Simulation summary

Within RPBE, Hf solute at the Σ13 (320)/[001] symmetrical tilt grain boundary of fcc Cu (one impurity atom per 0.69 nm²) (remark: the same calculation in r2SCAN missed its lab check) is found to have a segregation energy at the most stable site, relative to a substitutional site in bulk Cu (negative = favorable segregation) of -0.94 eV.